Computed values

At the r²SCAN, harmonic level, β-NaFeO2-type zinc germanium dinitride (element: N) shows a square root of the one-axis MSD of nitrogen atoms at 298 K calculated with the r²SCAN functional of 0.064 Å.